Calculated properties

* Cl4 Cs1 K1 Pd1 in Pmmm, no. 47, under biaxial strain of -1.5% in the (001) plane: B3PW91 calculated band-gap energy 3.51 eV
* As1 Ga4 In3 P6 in R3m, no. 160, under biaxial strain of +3% in the (0001) plane, other dimensions fixed: r²SCAN calculated band-gap energy 0.79 eV
* Pb1 Ru1 in Pm-3m, no. 221: HSE calculated band-gap energy 0.00 eV
* Al4 In1 P2 Sb3 in R3m, no. 160, pressure: 4 GPa: mBEEF calculated band-gap energy 0.96 eV
* F4 H2 Hg1 in C2/m, no. 12, pressure: 6 GPa: HSE06+D3 (remark: doubtful: two programs disagree under rVV10) calculated band-gap energy 4.35 eV
* ordered Hf0.5Zr0.5Ta2 in F-43m, no. 216: HSE calculated band-gap energy 0.00 eV
* Cd1 S3 Si1 in R-3, no. 148: DD-RSH-CAM calculated band-gap energy 2.52 eV
* O2 Se1 Y2 in P-3m1, no. 164: DD-RSH-CAM calculated band-gap energy 3.76 eV
* Ba2TlO3Br in P4/nmm: evGW0@r²SCAN calculated band-gap energy 1.02 eV
* Cs2NbOF5 in I4mm: GGA-PBEsol calculated band-gap energy 4.54 eV
* Au2CrO2 in P-3m1, -1% biaxial strain in the (0001) plane: r²SCAN+rVV10 calculated band-gap energy 0.00 eV
* C3 Si2 W1 in P3m1, no. 156: r²SCAN calculated band-gap energy 0.00 eV